First-principles data

We ran r2SCAN on an iridium-on-silicon substitution (Ir_{Si}) in alpha-quartz SiO₂ (charge +1, atom: O with 1 Si at 1.69 Å and 1 Ir at 1.81 Å, 1.8 Å from the defect) and found that its net Bader charge on O in the ground state is -1.06 e and its Bader charge difference Δq of O (defective minus pristine crystal) is 0.56 e.

When a Cl atom (in Cl3Hf; bonded to Hf, and to Hf of the surface; accepting an H bond from N) of the adsorbed product of the step N-H* + HfCl4 → N-HfCl3* + HCl on aminated monoclinic HfO₂(001) with 3.8 × 10¹⁴ cm⁻² bridging NH₂ and 3.8 × 10¹⁴ cm⁻² bridging OH (coverage 0.95 per nm²) is calculated with r2SCAN+rVV10 (remark: the surface is metastable, as it has a lower form; the product may have lower forms), the Cl-Hf bond distance is 2.51 angstrom, the distance from adsorbate Cl to the bonded surface Hf atom is 2.78 angstrom, the H···A distance as acceptor A in N–H···A is 2.37 angstrom and the height along the surface normal, measured from the adsorbate-free slab's topmost heavy atom is 1.2 angstrom.